Within r2SCAN, Lu<sub>5</sub>Ge<sub>3</sub>C [No. 193] is found to have a normalized first moment of the occupied Ge 4p projected density of states about E<sub>F</sub> of -2.17 eV, an occupation n_2p per C atom of 3.3 and a normalized first moment of the occupied C 2p projected density of states about E<sub>F</sub> of -2.04 eV.